First-principles data

[GGA-PBEsol] Al5BaZn2 in #71: density of states within about 0.2 eV of the Fermi energy = 0.290 states/eV per atom, Voigt–Reuss–Hill shear modulus = 41.53 GPa, Hill Young's modulus E_H = 102.1 GPa, ν (Hill average) = 0.229, polycrystalline longitudinal sound velocity = 5.260 km s⁻¹, speed of sound (shear waves, polycrystal) = 3.117 km s⁻¹